Q: What does GGA-PBE give for VTiTa$_2$C$_4$ [P2/m]?
A: The DOS near E$_F$ (about ±0.2 eV) is 0.398 states/eV per atom.

Q: What does GGA-PBEsol give for Ag3CuPd2Sn2 [Pm]?
A: The DOS near E$_F$ (about ±0.2 eV) is 0.361 states/eV per atom.

Task: estimate the GGA-PBE result for Ta4WC5 [R-3m] (-1.5% biaxial strain in the (0001) plane).
Answer: DOS near E$_F$ (about ±0.2 eV) 0.329 states/eV per atom, elastic strain energy 9.449 meV atom⁻¹ and average of the two in-plane principal stresses (tension taken as positive) -9.203 GPa

Q: What does GGA-PBE give for calcite-type VBO$_3$?
A: The DOS near E$_F$ (about ±0.2 eV) is 0.417 states/eV per atom, the spin polarisation near the Fermi level is 100 %, the G$_{Hill}$ is 93.86 GPa, the Young's modulus (Voigt–Reuss–Hill average) is 241.4 GPa, the elastic stiffness c11 is 374.2 GPa and the elastic stiffness c12 is 147.9 GPa.

Q: What does GGA-PBE give for CrTi$_2$N$_3$ [Immm] (strained +4.5% in shear between [100] and [010])?
A: The DOS near E$_F$ (about ±0.2 eV) is 0.374 states/eV per atom, the spin polarisation near the Fermi level is -18.99 %, the highest spin magnetic moment among all atomic sites is 2.184 Bohr magnetons, the elastic strain energy is 8.638 meV atom⁻¹ and the shear stress τ is 6.572 GPa.

Task: estimate the LDA result for TaS$_2$ [R-3m].
Answer: DOS near E$_F$ (about ±0.2 eV) 0.468 states/eV per atom and ⟨v$_F$⟩ 5.500 10⁵ m/s

Task: estimate the r²SCAN result for Sn$_2$Cu$_3$Ag$_3$ [Pm] ((001) in-plane biaxial strain of -0.75%).
Answer: DOS near E$_F$ (about ±0.2 eV) 0.216 states/eV per atom

Task: estimate the GGA-PBEsol result for Ni$_2$Co$_2$Zr$_3$Sr$_3$ [Cm] ((100) in-plane biaxial strain of +1%).
Answer: DOS near E$_F$ (about ±0.2 eV) 0.982 states/eV per atom, elastic strain energy 0.977 meV atom⁻¹ and average of the two in-plane principal stresses (tension taken as positive) 0.809 GPa

Q: What does r²SCAN give for MgCuNi [P3m1]?
A: The DOS near E$_F$ (about ±0.2 eV) is 0.601 states/eV per atom.

Q: What does GGA-PBE give for L1₁-ordered CuPt (at p = 12 GPa)?
A: The DOS near E$_F$ (about ±0.2 eV) is 0.413 states/eV per atom, the ⟨v$_F$⟩ is 7.626 10⁵ m/s and the enthalpy relative to the CsCl-type phase is -58.70 meV atom⁻¹.

Task: estimate the RPBE result for rock-salt HfN [Fm-3m] (uniaxial ε_[001] = -3%, ε$_⊥$ = 0).
Answer: DOS near E$_F$ (about ±0.2 eV) 0.298 states/eV per atom, ⟨v$_F$⟩ 10.91 10⁵ m/s, elastic strain energy 19.36 meV atom⁻¹ and stress along the uniaxial loading direction (positive for tension) -18.77 GPa

Q: What does LDA give for Co$_2$GeSi [Pmn2$_1$] (remark: doubtful)?
A: The DOS near E$_F$ (about ±0.2 eV) is 0.710 states/eV per atom.